DFT results

According to DFT-PBE, β-silicon nitride (space group #176) has a hole effective mass m_h* harmonically averaged over directions of 1.043 mₑ. At the DFT-PBEsol level, GaInAl₂O₆ (space group #187) (remark: doubtful) shows a hole effective mass m_h* harmonically averaged over directions of 1.831 mₑ. According to DFT-PBEsol, Sc₄ZnMgO₈ (space group #216) has a hole effective mass m_h* harmonically averaged over directions of 1.054 mₑ. At the DFT-r2SCAN level, ZrSc₂PbO₆ (space group #155) (P = 16 GPa) shows a hole effective mass m_h* harmonically averaged over directions of 1.677 mₑ. At the WC level, AlSc₂N₃ (space group #44) shows a hole effective mass m_h* harmonically averaged over directions of 1.913 mₑ. At the DFT-PBEsol level, Y3Sc2InN6 (space group Cm) (-2.25% biaxial strain in the (010) plane, other dimensions held) shows a hole effective mass m_h* harmonically averaged over directions of 0.558 mₑ, an energy relative to the unstrained structure of 19.53 meV atom⁻¹ and an average of the two in-plane principal stresses (tension taken as positive) of -11.04 GPa. According to PBE+D3(BJ), ordered Cd₀.₅Mg₀.₅Te (space group #156) (biaxial ε_∥ = +0.8%, (0001) plane) has a hole effective mass m_h* harmonically averaged over directions of 0.361 mₑ, an energy relative to the unstrained structure of 0.763 meV atom⁻¹ and an average of the two in-plane principal stresses (tension taken as positive) of 0.521 GPa. According to revPBE, a 2D form of MoSeTe (in-plane uniaxial ε = +1.5%, ⊥ shortest lattice translation) (remark: doubtful) has a hole effective mass m_h* harmonically averaged over directions of 0.790 mₑ. At the DFT-PBEsol level, AlLuSc₂O₆ (space group #187) (+3% [0001] uniaxial strain, lateral dimensions fixed) (remark: doubtful) shows a hole effective mass m_h* harmonically averaged over directions of 1.058 mₑ. At the DFT-PBEsol level, Sc3TaO7 (space group C2221) (+2% biaxial strain in the (001) plane) (remark: doubtful) shows a hole effective mass m_h* harmonically averaged over directions of 1.526 mₑ. At the DFT-PBE level, Ti₂ScKO₆ (space group #225) (remark: doubtful) shows a hole effective mass m_h* harmonically averaged over directions of 1.034 mₑ. According to DFT-r2SCAN, Hf4CoIr3Sb4 (space group P-43m) (-3% uniaxial strain along [111]) has a hole effective mass m_h* harmonically averaged over directions of 0.318 mₑ, an energy relative to the unstrained structure of 12.79 meV atom⁻¹ and a σ (uniaxial, tension positive) of -6.783 GPa. At the DFT-PBEsol level, Hf₄ZnCdO₁₀ (space group #38) (remark: doubtful) shows a hole effective mass m_h* harmonically averaged over directions of 2.368 mₑ. According to PBE+D3(BJ), Hf2ZrS6 (space group P-3m1) has a hole effective mass m_h* harmonically averaged over directions of 0.655 mₑ. At the MS2 level, HfZrTi2O8 (space group Cmm2) (+1% uniaxial strain along [100], other dimensions held) shows a hole effective mass m_h* harmonically averaged over directions of 2.363 mₑ. According to DFT (LDA), ordered Ge₀.₂₅Sn₀.₇₅O (space group #99) has a hole effective mass m_h* harmonically averaged over directions of 1.785 mₑ. According to DFT-PBEsol, YHF₂ (space group #123) (remark: doubtful) has a hole effective mass m_h* harmonically averaged over directions of 0.764 mₑ. At the GFN1-xTB (tight binding) level, 27R-silicon carbide (+2% strain applied along the [11̄00] axis) shows a hole effective mass m_h* harmonically averaged over directions of 0.863 mₑ. Experiment gives unstrained SiC (4H, P63mc) a hole mass of 1 m_e (density-of-states). According to DFT-PBEsol, ordered Ga₀.₂₅Al₀.₇₅N (space group #115) (biaxial ε_∥ = -1.2%, (110) plane) (remark: doubtful) has a hole effective mass m_h* harmonically averaged over directions of 0.680 mₑ. According to DFT-PBE, YIn2AlO6 (space group R3) (remark: doubtful) has a hole effective mass m_h* harmonically averaged over directions of 3.553 mₑ. According to PW91, a 2D form of BiSnSbTe₄ (biaxial in-plane strain ε = +3%) has a hole effective mass m_h* harmonically averaged over directions of 0.457 mₑ. At the DFT-PBE level, AlNbO4 (space group P-4m2) (remark: doubtful) shows a hole effective mass m_h* harmonically averaged over directions of 1.055 mₑ. At the DFT-r2SCAN level, HfSnS4 (space group P-3m1) (-1.6% uniaxial strain along [11-20]) (remark: doubtful) shows a hole effective mass m_h* harmonically averaged over directions of 0.400 mₑ. At the DFT (LDA) level, BaSrHf2O6 (space group P4/mmm) (+6.75% shear strain between [001] and [110]) shows a hole effective mass m_h* harmonically averaged over directions of 1.284 mₑ. According to DFT-PBEsol, Cu2GaAlO4 (space group Pnnm) (remark: doubtful) has a hole effective mass m_h* harmonically averaged over directions of 3.993 mₑ. According to rev-vdW-DF2, GeSnBr₂I₂ (space group #160) (+2.4% strain applied along the [11̄00] axis) (remark: doubtful) has a hole effective mass m_h* harmonically averaged over directions of 2.371 mₑ. At the GFN1-xTB (tight binding) level, ordered Zr₀.₂₅Ti₀.₇₅O₂ (space group #115) ((110)-plane biaxial strain: -3.6%, cell clamped out of plane) (remark: doubtful) shows a hole effective mass m_h* harmonically averaged over directions of 1.200 mₑ. According to DFT-PBEsol, InNaGeF₆ (space group #216) (remark: doubtful) has a hole effective mass m_h* harmonically averaged over directions of 1.458 mₑ. According to GLLB-SC, NbInBa₄O₈ (space group #12) (P = 3 GPa) has a hole effective mass m_h* harmonically averaged over directions of 1.780 mₑ. At the DFT-PBEsol level, AlGa₆InN₈ (space group #8) shows a hole effective mass m_h* harmonically averaged over directions of 0.530 mₑ. According to PBE+D3, AgCsF₂ (space group #123) has a hole effective mass m_h* harmonically averaged over directions of 1.855 mₑ, a VRH shear modulus G of 11.57 GPa, a Hill-averaged Young's modulus of 31.12 GPa, an elastic stiffness constant C11 of 49.43 GPa and an elastic stiffness constant C12 of 32.57 GPa. At the GLLB-SC level, MgSiAs2 (space group Pna21) shows a hole effective mass m_h* harmonically averaged over directions of 0.353 mₑ.